crystal & symmetry & method & energy of formation [eV/atom] \\
\hline
ZnHf3C2 & #194 & r2SCAN & -0.73 \\
NdTeF & P4/nmm & r²SCAN+rVV10 & -2.94 \\
Ba23Pt11Au2O36 & Pm & r2SCAN & -2.07 \\
Ga2ScY & #63 & r2SCAN & -0.62 \\
Sn11AgPd11ScSm12 & #38 & r2SCAN & -0.92 \\
Co5Ni10O16 & #5 & r²SCAN+U & -1.17 \\
ZrAlF7 & #67 & r2SCAN & -3.93 \\
GeSeS & #137 & r2SCAN & -0.29 \\
ZrTe & R-3m & r2SCAN & -0.90 \\
Sn2K3CsCl8 & #1 & r²SCAN+rVV10 & -1.85 \\
AlSc2Cu3O6 & #193 & r2SCAN & -2.46 \\
natisite-type lithium vanadyl silicate & - & r2SCAN & -2.73 \\